First-principles data

CF3 + CH3 dissociation channel of the isolated CH3CF3 molecule, parent molecule: 1,1,1-trifluoroethane by B2GP-PLYP-D3(BJ)//ωB97X-D3(BJ) (remark: not checked against measurements) => energy required to break the bond at T = 0 K 4.26 eV
amorphous multicomponent oxide with In, Ga and Zn cations in a mole ratio of 1:1:4, Zn atom (bonded to 4 O; 1.97 Å from the defect) at an O vacancy (charge 0; the missing O was bonded to 1 In, 1 Ga and 1 Zn; nearest metals In at 1.9 Å, Zn at 2.0 Å, Ga at 2.0 Å, Zn at 3.2 Å and Zn at 3.3 Å) by r2SCAN meta-GGA (remark: not checked against measurements; a learned potential made the glass; it may ionize in a larger cell; with the core hole its sign may differ) => initial-state Zn 1s core-level shift (CLS) from the mean Zn binding energy in the defect-free film 0.35 eV, initial-state Zn 1s core-level binding energy shift relative to the same atom in the defect-free structure 0.58 eV
subsurface H interstitial in Nb(110), 1.6 hydrogen atoms per nm², in the most stable of the sites lying up to 2.15 Å under the surface by rev-vdW-DF2 => vertical position of H above the clean surface's outermost atoms -1.65 Å, nearest H–Nb separation 1.85 Å, QTAIM charge of H -0.61 e
a Si dangling bond (backed by two O and one Si) near the interface of SiO2 on Si0.75Ge0.25(110) strained to Si, 1.4 Å into the amorphous SiO2 from interface 1, total charge -1, reaction: Si-H + H in a bond of the channel → bare Si + H2 by HISS + transition-state theory with a kT/h prefactor (remark: one path at one site in one model; the bonds that change differ from those named; the products have a lower arrangement; the same calculation in HSE06 missed its lab check) => log10 kr (s⁻¹, ZPE-corrected, T = 125 °C) 4.7, log10 kr (s⁻¹, ZPE-corrected, T = 400 °C) 8.3
polar orthorhombic (Pca21) Hf0.5Zr0.5O2 with Dy on 6.25% of the cation sites and compensating vacancies on 1.56% of the O sites, stress-free, one quasi-random Hf15Zr15Dy2O63 cell by DFT-LDA (remark: not checked against measurements) => Hill average of the bulk modulus, KH 224 GPa, modulus of rigidity (Hill average) 105 GPa
2H-tungsten diselenide, vacancy–Cl defect pair (V_Se–Cl_Se), 2H phase, at the experimental lattice parameters, q = -1 by r2SCAN meta-GGA => W Bader charge (mean of 2 atoms, 1.7 Å from defect centre) 0.93 e, net atomic charge from Bader analysis for one W atom 1.8 Å from the center of the defect 0.91 e, Se Bader charge (mean of 2 atoms, 3.5 Å from defect centre) -0.58 e, Se Bader charge (mean of 4 atoms, 3.6 Å from defect centre) -0.56 e, Se Bader charge (mean of 6 atoms, 3.7 Å from defect centre) -0.55 e, net atomic charge from Bader analysis for one W atom 3.8 Å from the center of the defect 1.04 e
Al5Mo (R-3c), Mo-on-Al antisite (Mo_Al), 12-fold Wyckoff position with 3. symmetry by PBEsol + dilute-defect thermodynamics with r²SCAN vibrations (remark: not checked against measurements) => base-10 logarithm of the equilibrium number of defects per lattice site at 400 °C in the stoichiometric compound -15.0, log10 ceq (per lattice site) at 400 °C, Al-rich by 0.2 at.% -19.4, log10 ceq (per lattice site) at 400 °C, Mo-rich by 0.2 at.% -3.1
wz-AlN with a cation-site In concentration of 33.3%, film orientation (0001), -2% biaxial strain, single quasi-random Al32In16N48 supercell, lowest unconstrained path located for switching 48 formula units by HSE06 on r²SCAN+rVV10 geometries => theoretical band gap (at the transition state) 3.0 eV
gallium nitride (P63mc), ordered Al-for-Ga substitution (1 per 2 Ga sites), hexagonal wurtzite, P3m1-symmetric GaAlN2 cell with no net charge, containing pure Al (0001) atomic layers, stretched along [0001], free of lateral and shear stress by r2SCAN meta-GGA => interatomic distance of the most elongated Ga-N neighbor pair at 0% strain in tension 1.965 Å, interatomic distance of the most elongated Ga-N neighbor pair at 1% strain in tension 1.975 Å, interatomic distance of the most elongated Ga-N neighbor pair at 2.5% strain in tension 1.992 Å, interatomic distance of the most elongated Ga-N neighbor pair at 5% strain in tension 2.027 Å, interatomic distance of the most elongated Ga-N neighbor pair at 7.5% strain in tension 2.067 Å, interatomic distance of the most elongated Ga-N neighbor pair at 10% strain in tension 2.128 Å
H2O impurity (one molecule, intact or as two OH) in amorphous 1:4:1 In-Ga-Zn oxide, at a site beside a void where it rests at charge 0 as two hydroxyls, with O bonded to In at 2.10 Å, In at 2.20 Å, and O bonded to Zn at 1.97 Å, In at 2.16 Å by HSE06 hybrid DFT (remark: a learned potential made the glass; not checked against measurements, and a related check on crystals missed; one site in one model) => energy difference ΔE (two hydroxyls minus intact molecule) -0.45 eV
gaseous BH2(NH2)⁺, doublet, cation of: aminoborane by ωB97X-D3(BJ) => distance from central B to ligand H 1.200 Å, B-N internuclear distance 1.451 Å, H–B–H angle 124 deg, angle subtended at B by H and N 118 deg
one Sr atom on free-standing pristine monolayer 1H-TaS2 by rev-vdW-DF2 (remark: the same calculation in r2SCAN+rVV10 missed its lab check) => E_bind at the most favourable binding site, free-atom reference, positive when bound 4.74 eV, energy at the penetration transition state, referenced to the free atom 1.78 eV, most favourable site energy per Sr atom relative to bulk Sr -3.16 eV, energy relative to bulk Sr at the transition state for passing through 3.36 eV
amorphous HfO2 surface with an OH density of 6.7 nm⁻², HfI4 adsorbed on a full inhibitor layer of butanethiol (bound by BuSH + OH* → C4H9S* + H2O; 3.3 per nm²), slab cell with a surface area of 1.19 nm² by ωB97M-V//r²SCAN+rVV10 (remark: not checked against measurements; includes a rearrangement of the surface; one patch of a glass that a learned potential made) => molecular E_ads, negative for exothermic adsorption -1.56 eV
InN (P63mc), O on N's site at the I1 stacking fault on (0001), charge +1 by PBEsol on r²SCAN geometries (remark: not checked against measurements) => dopant segregation energy at the site closest to the fault plane, taken from the side of the polar fault with the lower dopant energy, negative values meaning segregation is favored 0.085 eV, dopant segregation energy at the most favorable site near the fault, taken from the side of the polar fault with the lower dopant energy, negative values meaning segregation is favored 0.004 eV
fcc platinum, Pt vacancy (V_Pt) by DFT (PBEsol) (remark: this method missed its lab check) => formation energy change ΔE_form for a -1.5% hydrostatic change in cell volume -188 meV, formation energy change ΔE_form for a +1.5% hydrostatic change in cell volume 170 meV, change in defect formation energy at -2% biaxial strain in the (111) plane -202 meV, change in defect formation energy at +2% biaxial strain in the (111) plane 175 meV, ΔEf at -1% strain under uniaxial stress along [100] -22 meV, ΔEf at +1% strain under uniaxial stress along [100] 19 meV
Al(CH3)ClF adsorbed on Al-terminated γ-TiAl(110) by rev-vdW-DF2 => d_Al–Cl of the adsorbed species 2.38 Å, d_Al–F of the adsorbed species 1.87 Å